First-principles data

According to r2SCAN meta-GGA, Mg₃B₄O (P3̄m1) has a ρ of 2.88 g cm⁻³, a decomposition energy ΔEd (compound minus competing phases) of 20 meV/atom, a cohesive energy per atom of 4.95 eV per atom and an electronic DOS g(EF) of 0.15 per eV per atom. At the HSE06 hybrid DFT level, Pb₅Ti₆SnO₁₈ (P4mm) shows a ρ of 7.05 g cm⁻³ and a decomposition energy ΔEd (compound minus competing phases) of 32 meV/atom. According to r2SCAN meta-GGA, Fe4AlSi3 (Im-3m) has a ρ of 6.70 g cm⁻³, a decomposition energy ΔEd (compound minus competing phases) of 7 meV/atom, a cohesive energy per atom of 4.82 eV per atom and an electronic DOS g(EF) of 0.28 per eV per atom. According to r2SCAN+U, BaCu2O4 (Cmmm) has a ρ of 4.90 g cm⁻³ and a decomposition energy ΔEd (compound minus competing phases) of 18 meV/atom. According to r2SCAN meta-GGA, ScRu₄Ga₄ (I4/mmm) has a ρ of 8.66 g cm⁻³, a decomposition energy ΔEd (compound minus competing phases) of 194 meV/atom, a cohesive energy per atom of 4.79 eV per atom and an electronic DOS g(EF) of 0.73 per eV per atom. At the r2SCAN+rVV10 level, In3GaS4 (Pm) shows a ρ of 4.92 g cm⁻³, a decomposition energy ΔEd (compound minus competing phases) of 29 meV/atom and a cohesive energy per atom of 3.60 eV per atom. At the r2SCAN+U level, BaMoO₄ (Pnma) shows a ρ of 4.81 g cm⁻³ and a decomposition energy ΔEd (compound minus competing phases) of 44 meV/atom. Experiment gives BaMoO4 (scheelite, I41/a) a density of 4.975 g/cm³. According to r2SCAN meta-GGA, Ti₃NbN₄ (P3̄m1) has a ρ of 6.21 g cm⁻³, a decomposition energy ΔEd (compound minus competing phases) of 3 meV/atom, a cohesive energy per atom of 6.74 eV per atom and an electronic DOS g(EF) of 0.32 per eV per atom. At the r2SCAN meta-GGA level, ScBeSi (P63/mmc) shows a ρ of 3.02 g cm⁻³, a decomposition energy ΔEd (compound minus competing phases) of -24 meV/atom, a cohesive energy per atom of 4.79 eV per atom and an electronic DOS g(EF) of 0.42 per eV per atom. According to r2SCAN meta-GGA, NaAu₂Tl (Cmcm) has a ρ of 11.14 g cm⁻³, a decomposition energy ΔEd (compound minus competing phases) of 124 meV/atom, a cohesive energy per atom of 2.67 eV per atom and an electronic DOS g(EF) of 0.31 per eV per atom. According to r2SCAN+rVV10, TmCuZnS3 (R3m) has a ρ of 5.64 g cm⁻³ and a decomposition energy ΔEd (compound minus competing phases) of 9 meV/atom. According to r2SCAN+rVV10, ZnTaWN₃ (P6₃mc) has a ρ of 12.88 g cm⁻³, a decomposition energy ΔEd (compound minus competing phases) of 73 meV/atom, a cohesive energy per atom of 6.19 eV per atom and an electronic DOS g(EF) of 0.04 per eV per atom.